Simulation summary

Formula; Space group; Case; Functional; Remark; Result
monoclinic ZrO2; -; Ca dopant on a Zr site, charge -2, atom: Zr with 7 O at 1.96 to 2.32 Å, 3.9 Å from the defect; r²SCAN ΔSCF; such values missed their lab check, which had only other elements; "Zr 3d XPS chemical shift relative to the defect-free host -0.50 eV; initial-state Zr 3d binding-energy shift with respect to the pristine crystal -0.54 eV; ΔEB(Zr 3d) due to final-state effects (vs. the pristine host) 0.04 eV"
ZrO2 on Al2O3 (both amorphous); -; "Zr atom (bonded to 6 O at 1.98 to 2.23 Å; 2.8 Å from the defect's centre; 1.1 Å into the amorphous ZrO2 from the interface) at interstitial H (charge +1; at the interface) in a stack"; PBEsol ΔSCF on HSE06 geometries; "atoms' shifts narrowly missed their lab check; one small model of the interface"; "EB(Zr 3d, with defect) − EB(Zr 3d, same atom without defect) 0.42 eV; initial-state term of ΔEB(Zr 3d) relative to the same atom in the defect-free model 0.40 eV; contribution of final-state screening to the zirconium 3d XPS shift compared with the same atom without the defect 0.02 eV"
ZrO2 on SiO2 (both amorphous); -; "Zr atom (bonded to 7 O at 2.00 to 2.61 Å; 5.8 Å into the amorphous ZrO2 from the interface) in a stack"; HSE06 ΔSCF; "atoms' shifts narrowly missed their lab check; one small model of the interface"; Zr 3d chemical shift from the average binding energy in the bulk-like region of the amorphous ZrO2 0.27 eV
TiN(001)/monoclinic ZrO2(010)/TiN(001) capacitor with excess oxygen (5.5 atoms/nm²); -; "Zr atom (bonded to 7 O at 2.08 to 2.34 Å; 2.6 Å from the defect's centre; 2.9 Å into the monoclinic ZrO2(010) from the electrode's outer plane) at interstitial H (2.0 Å into the monoclinic ZrO2(010) from the electrode's outer plane) in a stack"; r²SCAN ΔSCF; "atoms' shifts narrowly missed their lab check; one small model of the interface; without the defect, a final state screened by an electron from the metal, up to 1 eV under the poorly screened one; a final state screened by an electron from the metal, up to 1 eV under the poorly screened one"; EB(Zr 3d, with defect) − EB(Zr 3d, same atom without defect) 0.03 eV
ZrHfO4; Pc, #7; O self-interstitial, polar orthorhombic phase, Hf and Zr in alternate (001) planes, charge -2, atom: Zr with 8 O at 2.04 to 2.62 Å, 2.1 Å from the defect; PBEsol ΔSCF on r²SCAN geometries; such values missed their lab check, which had only other elements; Zr 3d XPS chemical shift relative to the defect-free host -0.32 eV
ZrO2/SiO2 on a (001)-oriented silicon substrate; -; "Zr atom (bonded to 6 O at 2.02 to 2.45 Å; 4.8 Å into the amorphous ZrO2 from the SiO2/ZrO2 interface nearest the channel's upper face) in a stack"; PBEsol ΔSCF on HSE06 geometries; "atoms' shifts narrowly missed their lab check; one small model of the interface; a final state kept from drawing electrons into an empty level"; "Zr 3d chemical shift from the average binding energy in the bulk-like region of the amorphous ZrO2 0.18 eV; initial-state Zr 3d CLS (vs. a-ZrO2 interior average) 0.15 eV; final-state (relaxation) component of the Zr 3d chemical shift referenced to the mean peak position inside the amorphous ZrO2 0.03 eV"
o-Hf0.5Zr0.5O2(100) on a-SiO2; -; "Zr atom (bonded to 6 O at 2.06 to 2.33 Å; 2.3 Å from the defect's centre; 0.9 Å into the orthorhombic Hf0.5Zr0.5O2 from the interface) at an O vacancy (charge -2; 0.3 Å into the orthorhombic Hf0.5Zr0.5O2 from the interface) in a stack"; r²SCAN ΔSCF on HSE06 geometries; "atoms' shifts narrowly missed their lab check; one small model of the interface; the alloy is an ordered stand-in"; core-level Zr 3d binding-energy shift (relative to the mean line inside the orthorhombic Hf0.5Zr0.5O2 without the defect) -1.82 eV